DFT results

RbNa2 (space group P-3m1)
functional: DFT (PBEsol)
remark: doubtful: the cell and its end members may not have kept one structure
enthalpy of mixing ΔH<sub>mix</sub> with respect to pure Im-3m rubidium and Im-3m sodium: 45.76 meV atom⁻¹